[r2SCAN+rVV10] Cu₂O(100), 5.6 bridging OH per nm², as native-oxide model for Cu, with O-MoOCl₃* from MoOCl₄ + O-H* → O-MoOCl₃* + HCl, reaction MoOCl3* + H2 → MoHOCl2* + HCl, surface cell area 1.43 nm² (remark: not checked against measurements; the precursor's own reaction is doubtful): activation barrier (from the adsorbed state) = 1.08 eV, transition-state energy (relative to the separated reactants) = 0.98 eV, reaction energy (from the separated reactants to the adsorbed products) = 0.97 eV, reaction energy (from the separated reactants to the separated products) = 1.30 eV, desorption energy of the gaseous product = 0.33 eV